First-principles data

Q: What does DFT-PBEsol give for Ti₂Ir (No. 139)?
A: The density of states within about 0.4 eV of the Fermi energy is 0.538 states/eV per atom.

Task: estimate the DFT (LDA) result for the (001) surface of Hf₂Au₃ (No. 129) (thickness t = 14.9 Å).
Answer: electron work function 4.1 eV

Task: estimate the DFT-r2SCAN result for Y2AsSb (P63/mmc).
Answer: density of states within about 0.2 eV of the Fermi energy 0.136 states/eV per atom

Task: estimate the HISS result for VPt2S4Te2 (P-1).
Answer: largest local spin magnetic moment μ_spin 1.897 μB

Task: estimate the DFT (LDA) result for the (001) surface of Ir₆CoGa₅ (No. 71) (thickness t = 12.7 Å).
Answer: electron work function 5.2 eV

Task: estimate the DFT-PBEsol result for a (001) film of Ti5Ru6As (about 13 Å thick (on the ordered crystal's own axes), with V for the outermost Ti).
Answer: density of states within about 0.2 eV of the Fermi energy 0.635 states/eV per atom, spin polarization ratio near the Fermi energy -4.08 % and largest local spin magnetic moment μ_spin 0.701 μB

Q: What does r2SCAN+rVV10 give for neutral interstitial O (Oᵢ) in Mg₆CrMnO₈ (No. 123) (32-atom simulation cell)?
A: The density of states within about 0.4 eV of the Fermi energy is 0.044 states/eV per atom, the spin polarization ratio near the Fermi energy is 99.99 %, the M_tot per cell is 16 μB and the largest local spin magnetic moment μ_spin is 4.218 μB.

Q: What does DFT-HSE06 give for the (11-20) surface of TiNiAl2 (P3m1) (5.6 Å film)?
A: The electron work function is 3.7 eV.

Q: What does DFT (LDA) give for the (100) surface of Rb₂HgGeSe₄ (No. 82) (thickness t = 15.5 Å)?
A: The VBM depth below vacuum is 5.4 eV.

Q: What does DFT-PBEsol give for MgSn₂Pb₂Se₅ (No. 8)?
A: The formation energy is -0.6 eV atom⁻¹.

Q: What does DFT-PBEsol give for WMo₂Cr (No. 216) (remark: without LO-TO splitting)?
A: The ω_max(Γ) is 260 cm^-1.

Q: What does DFT (LDA) give for a neutral Sb vacancy (VSb) (site 2 of 6) in In₄Al₃AsSb₆ (No. 1) (28-atom simulation cell)?
A: The computed ε(lowest unoccupied) − ε(highest occupied) is 0.000 eV.

Q: What does DFT-HSE06 give for MgSnP (No. 129)?
A: The computed E_gap is 0.0 eV.

Q: What does rMS-RPBEl give for a neutral C vacancy (VC) (site 2 of 2) in Nb₈RuAl₃C₄ (No. 44) (32-atom simulation cell)?
A: The density of states within about 0.4 eV of the Fermi energy is 0.497 states/eV per atom.

Q: What does LAK give for a neutral S vacancy (VS) (site 2 of 2) in Pb₇S₃Se₄ (No. 12) (vs. pure elements, 28 atoms/cell) (remark: doubtful: it includes the strain energy of another functional's geometry)?
A: The energy of formation is 2.5 eV.

Q: What does r2SCAN+D3(BJ) give for a Sb dopant on a S site (SbS) (site 5 of 7) in HfSn₃S₇Se (No. 8) (site fraction 1/14)?
A: The substitution energy E_sub is 2.3 eV.

Q: What does PET-OMat-S (machine-learned potential) give for Ba4Cu4Co2O4Se3S (Amm2) (remark: doubtful: it relaxed to a cell whose proportions differ from the given one's by over 8%)?
A: The highest phonon frequency at q = 0 for the cell used in the calculation is 527.9 cm^-1 and the ΔH_mix relative to Ba₂Cu₂CoO₂S₂ (I4/mmm) and Ba₂Cu₂CoO₂Se₂ (I4/mmm) is -0.918 meV per atom.

Task: estimate the DFT-r2SCAN result for a substitutional Be atom (BeC) in C (carbon) (No. 227) (site fraction 1/54) (remark: doubtful: the moment doesn't fit the electron count, so bands are partly filled on this k-mesh).
Answer: R(589 nm) 4.570 %, real part of the complex refractive index at 589 nm 1.371, extinction coefficient at 589 nm 0.353, real part of the complex refractive index at 193 nm 2.739 and extinction coefficient at 193 nm 0.138

Task: estimate the DFT-r2SCAN result for the (001) surface of Ca₂BiF (No. 14) (thickness t = 6.9 Å).
Answer: VBM depth below vacuum 3.5 eV

Task: estimate the optB88-vdW result for the (001) surface of FePdSb₄ (No. 14) (thickness t = 6.4 Å).
Answer: electron work function 4.5 eV

Q: What does DFT-r2SCAN give for an Ag dopant on a Mg site (AgMg) in Mg₄Bi₃ (No. 220) (Ag doping level: 12.5%)?
A: The density of states within about 0.4 eV of the Fermi energy is 0.486 states/eV per atom.

Q: What does CHGNet 0.3.0 (machine-learned potential) give for the (110) surface of Gd₂AgZn (No. 123) (thickness t = 7.6 Å)?
A: The surface energy is 0.5 J m-2.

Task: estimate the EAM (force field) result for MgPd₈ (No. 139).
Answer: mean atomic volume 15 Å³/atom

Q: What does DFT-HSE06 give for neutral interstitial H (Hᵢ) in Ti₂NiAl (No. 123) (vs. pure elements, 32 atoms/cell) (remark: doubtful: it includes the strain energy of another functional's geometry)?
A: The energy of formation is -0.5 eV.